DFT results

When HgSnS in P21/m is calculated with r2SCAN + spin-orbit coupling (remark: The undoped crystal's own electrons and holes change the coefficient by 10 μV/K or more up to 10²⁰ per cm³ at 300 K, up to 10²⁰ at 600 K and up to 10²⁰ at 900 K, and the second set's often at heavier doping and lower temperature too. Those values hang on the overlap, and on giving electrons and holes the same relaxation time. r2SCAN can close a real gap. HSE06 gives these bands no gap), the intrinsic conductivity normalised by the relaxation time τ at 300 K is 14 ×10¹⁸ per Ω m s, the intrinsic conductivity normalised by the relaxation time τ at 600 K is 19 ×10¹⁸ per Ω m s and the intrinsic conductivity normalised by the relaxation time τ at 900 K is 26 ×10¹⁸ per Ω m s.